DFT results

At the HSE06 + SOC level, conduction electrons in TiNb(PO4)3 (niobium titanium phosphate) (R3c, No. 161) (remark: The electrons are so heavy that they may hop rather than move in bands, which the calculation assumes) shows a highest power factor over relaxation time (300 K) of 8.0 ×10¹⁰ W/(m K² s), a highest power factor over relaxation time (600 K) of 9.3 ×10¹⁰ W/(m K² s) and a highest power factor over relaxation time (900 K) of 9.4 ×10¹⁰ W/(m K² s).
At the r2SCAN+rVV10 and r2SCAN level, TlErP2Se6 (P21) (remark: signs depend on the cell's orientation) shows a piezoelectric strain coefficient (d34) of -3.6 pC/N and a piezoelectric strain coefficient (d36) of -1.7 pC/N.